Measurements on MgSe (zinc blende, F-43m) find a band gap of 4.05 eV (300 K). We ran DFT-HSE06 on B1 MgSe and found that its calculated E_g is 2.7 eV. When HfPd (space group Pmma) is calculated with r2SCAN+rVV10, the calculated E_g is 0.0 eV. When BeCo2O4 (space group No. 186) is calculated with DFT-HSE06, the calculated E_g is 3.9 eV. When MgTiO3 (R-3) is measured, the band gap is 3.7 eV (298 K). When geikielite (MgTiO3) (space group R-3) is calculated with DD-r2SCANH, the calculated E_g is 6.2 eV. We ran optB86b-vdW on Y3PtTeI2 (space group No. 160) and found that its calculated E_g is 0.0 eV. When ZnSiF6 (space group No. 148) is calculated with HSE06+D3, the calculated E_g is 8.6 eV. We ran DD-r2SCANH with spin-orbit coupling on NbO(PO4) (space group No. 85) and found that its calculated E_g is 6.2 eV. When LuOF (space group No. 166) is calculated with DFT-HSE06, the calculated E_g is 6.4 eV. When NaYPo2 (space group No. 164) is calculated with DFT-HSE06, the calculated E_g is 1.6 eV. We ran DFT-r2SCAN on alpha-Zn2V2O7 (space group C2/c) and found that its calculated E_g is 2.8 eV. We ran DFT-HSE06 on SbO(PO4) (space group C2/c) and found that its calculated E_g is 4.8 eV. When Li3TcO5 (space group No. 1) is calculated with r2SCAN+rVV10, the calculated E_g is 0.8 eV. We ran DD-r2SCANH on NaScO2 (space group No. 194) and found that its calculated E_g is 7.2 eV. When Ti2CO2 MXene is calculated with r2SCAN+rVV10, the calculated E_g is 0.3 eV. We ran DFT-PBEsol on AgSc4InS8 (space group No. 216) and found that its calculated E_g is 0.2 eV. When SiSb (space group P63/mmc) is calculated with DFT-r2SCAN, the calculated E_g is 0.7 eV.